{"compound": "TiNbCu2", "space_group": "P2/m, monoclinic", "method": "PW91", "remark": "doubtful: it includes the strain energy of another functional's geometry", "formation energy from the elements [eV/atom]": 0.0}
{"compound": "CoCu", "space_group": "P4/mmm", "method": "PBE", "remark": "doubtful: the cell and its end members may not have kept one structure", "alloy formation energy referenced to the Fm-3m phases of cobalt and copper [meV/atom]": 167.5}